{"formula": "Ru(CO)₄ on Al-terminated RuAl(100)", "xc": "rev-vdW-DF2", "remark": "this method missed its lab check on binding energies", "harmonic free energy of adsorption at 10 Pa (200 °C) [eV]": -1.72, "harmonic free energy of adsorption at 10 Pa (300 °C) [eV]": -1.45, "harmonic free energy of adsorption at 10 Pa (400 °C) [eV]": -1.17}
{"formula": "SiF₃CH₃ on Si-terminated Mo₃Si(110)", "xc": "optB88-vdW//rev-vdW-DF2", "remark": "the same calculation in rev-vdW-DF2 missed its lab check on binding energies", "harmonic free energy of adsorption at 10 Pa (200 °C) [eV]": 0.73, "harmonic free energy of adsorption at 10 Pa (300 °C) [eV]": 0.96, "harmonic free energy of adsorption at 10 Pa (400 °C) [eV]": 1.18}
{"formula": "ZnCl2 adsorbed on Ru(0001)", "xc": "optB88-vdW//rev-vdW-DF2", "remark": "the same calculation in rev-vdW-DF2 missed its lab check on binding energies; some starts fell apart, so it may be short-lived", "harmonic free energy of adsorption at 10 Pa (200 °C) [eV]": -0.85, "harmonic free energy of adsorption at 10 Pa (300 °C) [eV]": -0.63, "harmonic free energy of adsorption at 10 Pa (400 °C) [eV]": -0.41}
{"formula": "c-[CH₂CH₂CH₂CHCH] adsorbed on Al₃Ta(110) with Al termination", "xc": "r2SCAN+rVV10//rev-vdW-DF2", "remark": "the same calculation in rev-vdW-DF2 missed its lab check on binding energies", "harmonic free energy of adsorption at 10 Pa (200 °C) [eV]": 0.77, "harmonic free energy of adsorption at 10 Pa (300 °C) [eV]": 1.04, "harmonic free energy of adsorption at 10 Pa (400 °C) [eV]": 1.31}
{"formula": "C₂H₄* on Ir(111)", "xc": "rev-vdW-DF2", "remark": "this method missed its lab check on binding energies", "harmonic free energy of adsorption at 10 Pa (200 °C) [eV]": -0.14, "harmonic free energy of adsorption at 10 Pa (300 °C) [eV]": 0.11, "harmonic free energy of adsorption at 10 Pa (400 °C) [eV]": 0.36}
{"formula": "CH₂NH adsorbate on the Al/Ir-terminated IrAl(110) facet", "xc": "r2SCAN+rVV10//rev-vdW-DF2", "remark": "the same calculation in rev-vdW-DF2 missed its lab check on binding energies", "harmonic free energy of adsorption at 10 Pa (200 °C) [eV]": -0.49, "harmonic free energy of adsorption at 10 Pa (300 °C) [eV]": -0.21, "harmonic free energy of adsorption at 10 Pa (400 °C) [eV]": 0.06}
{"formula": "AlHCl₂* on Rh(111)", "xc": "optB88-vdW//rev-vdW-DF2", "remark": "the same calculation in rev-vdW-DF2 missed its lab check on binding energies", "harmonic free energy of adsorption at 10 Pa (200 °C) [eV]": -1.55, "harmonic free energy of adsorption at 10 Pa (300 °C) [eV]": -1.30, "harmonic free energy of adsorption at 10 Pa (400 °C) [eV]": -1.05}
{"formula": "HF adsorbed on Si-terminated TaSi2(10-12)", "xc": "optB88-vdW//rev-vdW-DF2", "remark": "the same calculation in rev-vdW-DF2 missed its lab check on binding energies", "harmonic free energy of adsorption at 10 Pa (200 °C) [eV]": 0.68, "harmonic free energy of adsorption at 10 Pa (300 °C) [eV]": 0.86, "harmonic free energy of adsorption at 10 Pa (400 °C) [eV]": 1.04}
{"formula": "SiO on Si-terminated NiSi₂(111)", "xc": "RPBE//rev-vdW-DF2", "remark": "the same calculation in rev-vdW-DF2 missed its lab check on binding energies", "harmonic free energy of adsorption at 10 Pa (200 °C) [eV]": -0.87, "harmonic free energy of adsorption at 10 Pa (300 °C) [eV]": -0.62, "harmonic free energy of adsorption at 10 Pa (400 °C) [eV]": -0.37}
{"formula": "Al(C2H5)2Cp adsorbed on Al/Co-terminated CoAl(110)", "xc": "rev-vdW-DF2", "remark": "this method missed its lab check on binding energies", "harmonic free energy of adsorption at 10 Pa (200 °C) [eV]": -1.47, "harmonic free energy of adsorption at 10 Pa (300 °C) [eV]": -1.13, "harmonic free energy of adsorption at 10 Pa (400 °C) [eV]": -0.79}
{"formula": "F adatom on Mo(111)", "xc": "optB88-vdW//rev-vdW-DF2", "remark": "the same calculation in rev-vdW-DF2 missed its lab check on binding energies", "harmonic free energy of adsorption at 10 Pa (200 °C) [eV]": -4.39, "harmonic free energy of adsorption at 10 Pa (300 °C) [eV]": -4.19, "harmonic free energy of adsorption at 10 Pa (400 °C) [eV]": -3.99}
{"formula": "CH₄ adsorbed at the (011) face of PtSi with Si termination (axis convention b < a < c)", "xc": "r2SCAN+rVV10//rev-vdW-DF2", "remark": "the same calculation in rev-vdW-DF2 missed its lab check on binding energies", "harmonic free energy of adsorption at 10 Pa (200 °C) [eV]": 0.67, "harmonic free energy of adsorption at 10 Pa (300 °C) [eV]": 0.82, "harmonic free energy of adsorption at 10 Pa (400 °C) [eV]": 0.98}
{"formula": "Al(CH3CH(CH2)CH3)2Cp adsorbed on Al/Rh-terminated RhAl(110)", "xc": "rev-vdW-DF2", "remark": "this method missed its lab check on binding energies; some starts fell apart, so it may be short-lived", "harmonic free energy of adsorption at 10 Pa (200 °C) [eV]": -1.05, "harmonic free energy of adsorption at 10 Pa (300 °C) [eV]": -0.72, "harmonic free energy of adsorption at 10 Pa (400 °C) [eV]": -0.40}
{"formula": "MoOBr adsorbed on Mo/N-terminated β-Mo2N(001)", "xc": "optB88-vdW//rev-vdW-DF2", "remark": "the same calculation in rev-vdW-DF2 missed its lab check on binding energies", "harmonic free energy of adsorption at 10 Pa (200 °C) [eV]": -4.40, "harmonic free energy of adsorption at 10 Pa (300 °C) [eV]": -4.10, "harmonic free energy of adsorption at 10 Pa (400 °C) [eV]": -3.80}
{"formula": "SiCl3N(CH3)2 adsorbed on Si-terminated hexagonal MoSi2(10-11)", "xc": "rev-vdW-DF2", "remark": "this method missed its lab check on binding energies", "harmonic free energy of adsorption at 10 Pa (200 °C) [eV]": 0.68, "harmonic free energy of adsorption at 10 Pa (300 °C) [eV]": 0.95, "harmonic free energy of adsorption at 10 Pa (400 °C) [eV]": 1.21}
{"formula": "TaBr₃ on N-terminated ε-TaN(101̄1)", "xc": "rev-vdW-DF2", "remark": "this method missed its lab check on binding energies", "harmonic free energy of adsorption at 10 Pa (200 °C) [eV]": -4.51, "harmonic free energy of adsorption at 10 Pa (300 °C) [eV]": -4.20, "harmonic free energy of adsorption at 10 Pa (400 °C) [eV]": -3.90}
{"formula": "SiCl3I adsorbed on Co/Si-terminated CoSi(100)", "xc": "rev-vdW-DF2", "remark": "this method missed its lab check on binding energies", "harmonic free energy of adsorption at 10 Pa (200 °C) [eV]": 0.27, "harmonic free energy of adsorption at 10 Pa (300 °C) [eV]": 0.52, "harmonic free energy of adsorption at 10 Pa (400 °C) [eV]": 0.77}
{"formula": "AlCl adsorbate on the Al/Ni-terminated NiAl(110) facet", "xc": "optB88-vdW//rev-vdW-DF2", "remark": "the same calculation in rev-vdW-DF2 missed its lab check on binding energies", "harmonic free energy of adsorption at 10 Pa (200 °C) [eV]": -1.08, "harmonic free energy of adsorption at 10 Pa (300 °C) [eV]": -0.85, "harmonic free energy of adsorption at 10 Pa (400 °C) [eV]": -0.62}
{"formula": "AlH(CH₃)I on Al-terminated Al₃Ti(110)", "xc": "RPBE//rev-vdW-DF2", "remark": "the same calculation in rev-vdW-DF2 missed its lab check on binding energies", "harmonic free energy of adsorption at 10 Pa (200 °C) [eV]": 0.14, "harmonic free energy of adsorption at 10 Pa (300 °C) [eV]": 0.41, "harmonic free energy of adsorption at 10 Pa (400 °C) [eV]": 0.67}
{"formula": "AlHCl₂* on W(110)", "xc": "r2SCAN+rVV10//rev-vdW-DF2", "remark": "the same calculation in rev-vdW-DF2 missed its lab check on binding energies", "harmonic free energy of adsorption at 10 Pa (200 °C) [eV]": -2.09, "harmonic free energy of adsorption at 10 Pa (300 °C) [eV]": -1.83, "harmonic free energy of adsorption at 10 Pa (400 °C) [eV]": -1.58}
{"formula": "HiPr-amd adsorbed on Co(0001)", "case": "HiPr-amd: N,N'-diisopropylacetamidine", "xc": "r2SCAN+rVV10//rev-vdW-DF2", "remark": "the same calculation in rev-vdW-DF2 missed its lab check on binding energies", "harmonic free energy of adsorption at 10 Pa (200 °C) [eV]": 0.02, "harmonic free energy of adsorption at 10 Pa (300 °C) [eV]": 0.36, "harmonic free energy of adsorption at 10 Pa (400 °C) [eV]": 0.69}
{"formula": "CH3CHO adsorbed on Cu(111)", "xc": "r2SCAN+rVV10//rev-vdW-DF2", "remark": "the same calculation in rev-vdW-DF2 missed its lab check on binding energies", "harmonic free energy of adsorption at 10 Pa (200 °C) [eV]": 0.62, "harmonic free energy of adsorption at 10 Pa (300 °C) [eV]": 0.84, "harmonic free energy of adsorption at 10 Pa (400 °C) [eV]": 1.06}
{"formula": "adsorbate cyclo[CH(SiCl₃)CHCHCHCH] on a CoSi₂(110) slab with Co and Si both in the terminating layer", "xc": "optB88-vdW//rev-vdW-DF2", "remark": "the same calculation in rev-vdW-DF2 missed its lab check on binding energies", "harmonic free energy of adsorption at 10 Pa (200 °C) [eV]": -0.02, "harmonic free energy of adsorption at 10 Pa (300 °C) [eV]": 0.30, "harmonic free energy of adsorption at 10 Pa (400 °C) [eV]": 0.61}
{"formula": "Ni(EtCp)2 adsorbed on Ni/Si-terminated NiSi(111)", "xc": "r2SCAN+rVV10//rev-vdW-DF2", "remark": "the same calculation in rev-vdW-DF2 missed its lab check on binding energies", "harmonic free energy of adsorption at 10 Pa (200 °C) [eV]": -0.39, "harmonic free energy of adsorption at 10 Pa (300 °C) [eV]": -0.05, "harmonic free energy of adsorption at 10 Pa (400 °C) [eV]": 0.28}
{"formula": "Al(CH₃CH(CH₂)CH₃)2(acac) adsorbate on the (Al,Sc)-terminated Al₃Sc(111) slab", "case": "acac: acetylacetonate", "xc": "optB88-vdW//rev-vdW-DF2", "remark": "the same calculation in rev-vdW-DF2 missed its lab check on binding energies", "harmonic free energy of adsorption at 10 Pa (200 °C) [eV]": -0.13, "harmonic free energy of adsorption at 10 Pa (300 °C) [eV]": 0.21, "harmonic free energy of adsorption at 10 Pa (400 °C) [eV]": 0.55}
{"formula": "W(CH₃)₆ adsorbed on the Si-terminated (112) surface of tetragonal WSi₂", "xc": "rev-vdW-DF2", "remark": "this method missed its lab check on binding energies", "harmonic free energy of adsorption at 10 Pa (200 °C) [eV]": 0.67, "harmonic free energy of adsorption at 10 Pa (300 °C) [eV]": 0.92, "harmonic free energy of adsorption at 10 Pa (400 °C) [eV]": 1.17}
{"formula": "CH₃Br adsorbate on the N/Ti-terminated TiN(100) facet", "xc": "optB88-vdW//rev-vdW-DF2", "remark": "the same calculation in rev-vdW-DF2 missed its lab check on binding energies", "harmonic free energy of adsorption at 10 Pa (200 °C) [eV]": 0.53, "harmonic free energy of adsorption at 10 Pa (300 °C) [eV]": 0.75, "harmonic free energy of adsorption at 10 Pa (400 °C) [eV]": 0.96}
{"formula": "Ti(CH3)2Cp2 adsorbed on Si-terminated C54-TiSi2(111)", "xc": "optB88-vdW//rev-vdW-DF2", "remark": "the same calculation in rev-vdW-DF2 missed its lab check on binding energies", "harmonic free energy of adsorption at 10 Pa (200 °C) [eV]": 0.52, "harmonic free energy of adsorption at 10 Pa (300 °C) [eV]": 0.79, "harmonic free energy of adsorption at 10 Pa (400 °C) [eV]": 1.05}
{"formula": "MoO₂I₂ on Si-terminated Mo₅Si₃(110)", "xc": "RPBE//rev-vdW-DF2", "remark": "the same calculation in rev-vdW-DF2 missed its lab check on binding energies", "harmonic free energy of adsorption at 10 Pa (200 °C) [eV]": -0.03, "harmonic free energy of adsorption at 10 Pa (300 °C) [eV]": 0.27, "harmonic free energy of adsorption at 10 Pa (400 °C) [eV]": 0.56}
{"formula": "CH3CH2CH3 adsorbed on Si-terminated ZrSi2(021) (axes c < a < b)", "xc": "r2SCAN+rVV10//rev-vdW-DF2", "remark": "the same calculation in rev-vdW-DF2 missed its lab check on binding energies", "harmonic free energy of adsorption at 10 Pa (200 °C) [eV]": 0.77, "harmonic free energy of adsorption at 10 Pa (300 °C) [eV]": 0.99, "harmonic free energy of adsorption at 10 Pa (400 °C) [eV]": 1.20}
{"formula": "C₂H₂* on ScSi(010) (Sc/Si termination, cell with c < a < b)", "xc": "optB88-vdW//rev-vdW-DF2", "remark": "the same calculation in rev-vdW-DF2 missed its lab check on binding energies; the program warned about an electronic state", "harmonic free energy of adsorption at 10 Pa (200 °C) [eV]": -0.80, "harmonic free energy of adsorption at 10 Pa (300 °C) [eV]": -0.54, "harmonic free energy of adsorption at 10 Pa (400 °C) [eV]": -0.28}
{"formula": "cyclo[CH(CH₂CH₃)CH₂CH₂CH₂CH₂] on Ru/Si-terminated CsCl-type RuSi(110)", "xc": "rev-vdW-DF2", "remark": "this method missed its lab check on binding energies", "harmonic free energy of adsorption at 10 Pa (200 °C) [eV]": 0.51, "harmonic free energy of adsorption at 10 Pa (300 °C) [eV]": 0.78, "harmonic free energy of adsorption at 10 Pa (400 °C) [eV]": 1.04}